First-principles data

Formula & Case & Method & Remark & Core-level Hf 4f7/2 binding-energy shift (relative to Hf bonded to 4 O in gaseous Hf(OiPr)4) [eV] \\
\hline
hydroxyl-covered monoclinic HfO$_2$($\bar{1}$11) with OH densities of 2.3 nm⁻² (terminal) and 2.3 nm⁻² (bridging) & Hf atom (bonded to 4 O, and to 2 O of the surface) of intact adsorbed Hf(OiPr)4, coverage = 0.57/nm2 & PBEsol ΔSCF on r2SCAN+rVV10 geometries & not checked against measurements; less sure for a transition metal in a compound & -0.16 \\